First-principles data

PtTe5(100) surface in #10, 15.3 Å thick film by rVV10 (remark: doubtful) -> D(E) averaged from about 0.2 eV below to about 0.2 eV above EF 0.522 states/eV per atom
MgCu2Zn4 in #166 by DFT-HSE06 -> D(E) averaged from about 0.2 eV below to about 0.2 eV above EF 0.161 states/eV per atom
MnPd2Sn in Fm-3m, (110) surface, 6.7 Å film by DFT-HSE06 -> D(E) averaged from about 0.2 eV below to about 0.2 eV above EF 0.282 states/eV per atom, largest atomic spin magnetic moment 4.615 Bohr magnetons
Y2RhNiAl, film, in (100) orientation,, thickness: approx. 8 Å, indexing: ordered cell, substitution: Ga for outermost Al by DFT-PBEsol -> D(E) averaged from about 0.2 eV below to about 0.2 eV above EF 0.869 states/eV per atom
Mg3Ag2Ga4Al2(0001) surface in #164, 12.2 Å thick film by BEEF-vdW -> D(E) averaged from about 0.2 eV below to about 0.2 eV above EF 0.339 states/eV per atom
La6GeTe3S2 in C2/m, (010) surface, 19.3 Å film by DFT (LDA) -> D(E) averaged from about 0.2 eV below to about 0.2 eV above EF 0.475 states/eV per atom
ScZrZn2, film, in (010) orientation,, ~14 Å thick ({110} of the parent cubic lattice), outermost Sc replaced by Li by DFT-PBEsol -> D(E) averaged from about 0.2 eV below to about 0.2 eV above EF 0.818 states/eV per atom
V2CoNi2Si4(100) surface in #107, 3.8 Å thick film by DFT-PBEsol -> D(E) averaged from about 0.2 eV below to about 0.2 eV above EF 0.758 states/eV per atom
hafnium indium carbide(11-20) surface in #160, 4.9 Å thick film by DFT-r2SCAN -> D(E) averaged from about 0.2 eV below to about 0.2 eV above EF 0.749 states/eV per atom
BaFeP in #129 by DFT-PBEsol -> D(E) averaged from about 0.2 eV below to about 0.2 eV above EF 0.809 states/eV per atom, isotropic shear modulus μ (Hill approximation) 18.24 GPa, Hill-averaged Young's modulus 47.09 GPa, C11 125.5 GPa, C12 20.19 GPa, C13 15.08 GPa
CoNi3Cu2 in #99 by GAM -> D(E) averaged from about 0.2 eV below to about 0.2 eV above EF 1.173 states/eV per atom, spin polarization near the Fermi level -75.60 %, largest atomic spin magnetic moment 1.863 Bohr magnetons
ZrCu2Zn(110) surface in #225, 10.8 Å thick film by WC -> D(E) averaged from about 0.2 eV below to about 0.2 eV above EF 0.474 states/eV per atom
Ta4FeRh in P4/mcc, (101) surface, 7.8 Å film by DFT-r2SCAN -> D(E) averaged from about 0.2 eV below to about 0.2 eV above EF 0.998 states/eV per atom
CrRh5 in #189 by r2SCAN+rVV10 -> D(E) averaged from about 0.2 eV below to about 0.2 eV above EF 1.109 states/eV per atom
Sr3Mg2(110) surface in #123, 11.8 Å thick film by AM05 -> D(E) averaged from about 0.2 eV below to about 0.2 eV above EF 0.870 states/eV per atom
L12 Pt3Ag in Pm-3m, (311) surface, 5.9 Å film by DFT-HSE06 -> D(E) averaged from about 0.2 eV below to about 0.2 eV above EF 0.672 states/eV per atom
La2Rh2Bi(100) surface in #127, 11.5 Å thick film by DFT-HSE06 (remark: doubtful) -> D(E) averaged from about 0.2 eV below to about 0.2 eV above EF 0.425 states/eV per atom
ZrNi2In5 in I4/mmm, (100) surface, 8.6 Å film by DFT-PBEsol -> D(E) averaged from about 0.2 eV below to about 0.2 eV above EF 0.648 states/eV per atom
La2PtSn2 in C2/m, (010) surface, 9.3 Å film by DFT-PBEsol -> D(E) averaged from about 0.2 eV below to about 0.2 eV above EF 0.913 states/eV per atom
full-Heusler HfPd2Sn(110) surface, 11.5 Å thick film by optB88-vdW -> D(E) averaged from about 0.2 eV below to about 0.2 eV above EF 0.636 states/eV per atom
Au6Ag2Zn3 in C2/m, (100) surface, 9.2 Å film by rVV10+SOC (remark: doubtful) -> D(E) averaged from about 0.2 eV below to about 0.2 eV above EF 0.358 states/eV per atom
TaWGe2Si2(110) surface in #123, 4.6 Å thick film by DFT-r2SCAN -> D(E) averaged from about 0.2 eV below to about 0.2 eV above EF 0.566 states/eV per atom
SrScAs(101) surface in #129, 11.6 Å thick film by DFT-PBEsol -> D(E) averaged from about 0.2 eV below to about 0.2 eV above EF 0.900 states/eV per atom
HgBi2(10-10) surface in #164, 7.8 Å thick film by DFT-HSE06 (remark: doubtful) -> D(E) averaged from about 0.2 eV below to about 0.2 eV above EF 0.418 states/eV per atom